Fe3Co3Pd2Ni4 (space group Cm) / PW91 (remark: doubtful: it includes the strain energy of another functional's geometry) / formation energy from the elements: 0.1 eV/atom
MgCu3O4 (space group Amm2) / rev-vdW-DF2 / formation energy from the elements: -1.1 eV/atom